First-principles data

YAG (Y3Al5O12) (Ia-3d), Be on Al's site, on the 24d site with 4 O neighbours at a mean 1.77 Å by DFT (r2SCAN) -> no. of unpaired e⁻ (charge +2) 1, no. of unpaired e⁻ (charge 0) 1, no. of unpaired e⁻ (charge -1) 0.0
MgZn7Se8 (F-43m), interstitial P, an ordered alloy by DFT (r2SCAN) (remark: the spin is unsure; a lower state may be missing) -> no. of unpaired e⁻ (charge +1) 0.0, no. of unpaired e⁻ (charge 0) 1, no. of unpaired e⁻ (charge -1) 0.0, on-site magnetic moment of P in the 0 charge state, integrated over the PAW sphere 0.20 Bohr magnetons
tetragonal HfO₂, Ag atom occupying a Hf lattice site (Ag_{Hf}) by DFT (r2SCAN) (remark: the spin is unsure) -> no. of unpaired e⁻ (charge +1) 0.0, no. of unpaired e⁻ (charge -1) 0.0, no. of unpaired e⁻ (charge -2) 1, no. of unpaired e⁻ (charge -3) 0.0, no. of unpaired e⁻ (charge -4) 1, on-site magnetic moment of Ag in the -2 charge state, integrated over the PAW sphere 0.47 Bohr magnetons
ferroelectric TaLiO₃ (R3c, No. 161), Ag atom occupying a Li lattice site (Ag_{Li}) by DFT (r2SCAN) (remark: the spin is unsure) -> no. of unpaired e⁻ (charge +4) 0.0, no. of unpaired e⁻ (charge +3) 1, no. of unpaired e⁻ (charge +2) 2, no. of unpaired e⁻ (charge +1) 1, no. of unpaired e⁻ (charge 0) 0.0, on-site magnetic moment of Ag in the +3 charge state, integrated over the PAW sphere 0.30 Bohr magnetons
ZrHfO₄ (Cmmm, No. 65), Rh atom occupying a Hf lattice site (Rh_{Hf}) by DFT (r2SCAN) (remark: the spin is unsure) -> no. of unpaired e⁻ (charge -5) 0.0, on-site magnetic moment of Rh in the +2 charge state, integrated over the PAW sphere 1.50 Bohr magnetons, on-site magnetic moment of Rh in the +1 charge state, integrated over the PAW sphere 1.17 Bohr magnetons, on-site magnetic moment of Rh in the 0 charge state, integrated over the PAW sphere 0.69 Bohr magnetons, on-site magnetic moment of Rh in the -2 charge state, integrated over the PAW sphere 0.83 Bohr magnetons, on-site magnetic moment of Rh in the -3 charge state, integrated over the PAW sphere 1.64 Bohr magnetons
Al8SbAs7 (F-43m), Hf on Al's site, an ordered alloy, on the 16e site with 4 As neighbours at a mean 2.48 Å by DFT (r2SCAN) -> no. of unpaired e⁻ (charge +1) 0.0, no. of unpaired e⁻ (charge 0) 1
zinc-blende ZnS (F-43m), interstitial Mn by DFT (r2SCAN) (remark: a lower state may be missing) -> no. of unpaired e⁻ (charge +2) 5, no. of unpaired e⁻ (charge +1) 4, no. of unpaired e⁻ (charge 0) 3, on-site magnetic moment of Mn in the +2 charge state, integrated over the PAW sphere 4.18 Bohr magnetons, on-site magnetic moment of Mn in the +1 charge state, integrated over the PAW sphere 3.70 Bohr magnetons, on-site magnetic moment of Mn in the 0 charge state, integrated over the PAW sphere 3.01 Bohr magnetons
rhombohedral BaTiO3 (R3m), interstitial Ni by DFT (r2SCAN) (remark: a lower state may be missing) -> no. of unpaired e⁻ (charge +4) 2, no. of unpaired e⁻ (charge +3) 1, no. of unpaired e⁻ (charge +2) 0.0, no. of unpaired e⁻ (charge +1) 1, no. of unpaired e⁻ (charge 0) 0.0, on-site magnetic moment of Ni in the +4 charge state, integrated over the PAW sphere 0.67 Bohr magnetons
cubic Al₃InAs₄ (P4̄3m, No. 215), Au atom occupying an In lattice site (Au_{In}), an ordered alloy by DFT (r2SCAN) (remark: the spin is unsure) -> no. of unpaired e⁻ (charge -1) 1, no. of unpaired e⁻ (charge -2) 0.0, on-site magnetic moment of Au in the -1 charge state, integrated over the PAW sphere 0.18 Bohr magnetons
1T-HfS₂, Si atom occupying a S lattice site (Si_{S}) by r2SCAN+rVV10 (remark: the spin is unsure) -> no. of unpaired e⁻ (charge +4) 0.0, no. of unpaired e⁻ (charge +3) 1, no. of unpaired e⁻ (charge 0) 2, no. of unpaired e⁻ (charge -1) 1, no. of unpaired e⁻ (charge -2) 0.0
cubic AlGa₃P₄ (P4̄3m, No. 215), Ge atom occupying a Ga lattice site (Ge_{Ga}), an ordered alloy by DFT (r2SCAN) -> no. of unpaired e⁻ (charge +1) 0.0, no. of unpaired e⁻ (charge 0) 1, on-site magnetic moment of Ge in the 0 charge state, integrated over the PAW sphere 0.09 Bohr magnetons